{"compound": "In9MgCa2", "space_group": "P4/mmm, no. 123", "method": "r2SCAN", "width of hyperbolic range [eV]": 0.00, "mean interband ε2 from 800 to 2500 nm": 64}
{"compound": "Al4Pt3RhLa2", "space_group": "P-4m2, no. 115", "method": "r2SCAN", "width of hyperbolic range [eV]": 0.00, "mean interband ε2 from 800 to 2500 nm": 41}
{"compound": "ordered Sr0.25Ca0.75Ag2", "space_group": "R3m, no. 160", "method": "r2SCAN", "width of hyperbolic range [eV]": 0.00, "mean interband ε2 from 800 to 2500 nm": 36}
{"compound": "Cu5Pd5Sr2", "space_group": "Pmmm, no. 47", "method": "r2SCAN", "width of hyperbolic range [eV]": 0.00, "mean interband ε2 from 800 to 2500 nm": 24}
{"compound": "CaAgSn2", "space_group": "P4/mmm", "method": "r2SCAN", "width of hyperbolic range [eV]": 0.00, "mean interband ε2 from 800 to 2500 nm": 41}
{"compound": "ordered Hf0.5Zr0.5TiP", "space_group": "I4mm, no. 107", "method": "r2SCAN", "width of hyperbolic range [eV]": 0.00, "mean interband ε2 from 800 to 2500 nm": 32}
{"compound": "AlZnCu", "space_group": "Pnma, no. 62", "method": "r2SCAN", "width of hyperbolic range [eV]": 0.00, "mean interband ε2 from 800 to 2500 nm": 28}
{"compound": "Zn9Cu3Sc", "space_group": "C2/m, no. 12", "method": "r2SCAN", "width of hyperbolic range [eV]": 0.00, "mean interband ε2 from 800 to 2500 nm": 51}
{"compound": "Fe2NiSi", "space_group": "I4/mmm", "method": "r2SCAN", "width of hyperbolic range [eV]": 0.00, "mean interband ε2 from 800 to 2500 nm": 29}
{"compound": "Ga4Cu5", "space_group": "P-1, no. 2", "method": "r2SCAN", "width of hyperbolic range [eV]": 0.00, "mean interband ε2 from 800 to 2500 nm": 48}
{"compound": "In2AgCa6", "space_group": "P4_2/mnm, no. 136", "method": "r2SCAN", "width of hyperbolic range [eV]": 0.00, "mean interband ε2 from 800 to 2500 nm": 45}
{"compound": "Ni7Sc3B2", "space_group": "P6_3/mmc, no. 194", "method": "r2SCAN", "width of hyperbolic range [eV]": 0.00, "mean interband ε2 from 800 to 2500 nm": 50}
{"compound": "IrMgLaO6", "space_group": "P312, no. 149", "method": "r2SCAN", "width of hyperbolic range [eV]": 0.00, "mean interband ε2 from 800 to 2500 nm": 2.1}
{"compound": "Al7Sr2", "space_group": "P-3m1, no. 164", "method": "r2SCAN", "width of hyperbolic range [eV]": 0.00, "mean interband ε2 from 800 to 2500 nm": 51}
{"compound": "Pb2Lu", "space_group": "I4/mmm, no. 139", "method": "r2SCAN", "width of hyperbolic range [eV]": 0.00, "mean interband ε2 from 800 to 2500 nm": 30}
{"compound": "Ho2Pd2Pb", "space_group": "P4/mbm", "method": "r2SCAN", "width of hyperbolic range [eV]": 0.00, "mean interband ε2 from 800 to 2500 nm": 35}
{"compound": "ZnNiLa", "space_group": "C2/m, no. 12", "method": "r2SCAN", "width of hyperbolic range [eV]": 0.00, "mean interband ε2 from 800 to 2500 nm": 37}
{"compound": "YSi3", "space_group": "Cmcm, no. 63", "method": "r2SCAN", "width of hyperbolic range [eV]": 0.00, "mean interband ε2 from 800 to 2500 nm": 32}
{"compound": "Zn3Mg2Ca", "space_group": "P6_3/mmc, no. 194", "method": "r2SCAN", "width of hyperbolic range [eV]": 0.00, "mean interband ε2 from 800 to 2500 nm": 58}
{"compound": "CuPd8Sr3", "space_group": "R3m, no. 160", "method": "r2SCAN", "width of hyperbolic range [eV]": 0.00, "mean interband ε2 from 800 to 2500 nm": 35}
{"compound": "Mg4Cu2In3", "space_group": "C2/m", "method": "r2SCAN", "width of hyperbolic range [eV]": 0.00, "mean interband ε2 from 800 to 2500 nm": 49}
{"compound": "Sn2Rh2Ca", "space_group": "I4/mmm, no. 139", "method": "r2SCAN", "width of hyperbolic range [eV]": 0.00, "mean interband ε2 from 800 to 2500 nm": 25}
{"compound": "SnPd4Te", "space_group": "Cmcm, no. 63", "method": "r2SCAN", "width of hyperbolic range [eV]": 0.00, "mean interband ε2 from 800 to 2500 nm": 52}
{"compound": "Zn2AuMg8", "space_group": "C2/m, no. 12", "method": "r2SCAN", "width of hyperbolic range [eV]": 0.00, "mean interband ε2 from 800 to 2500 nm": 52}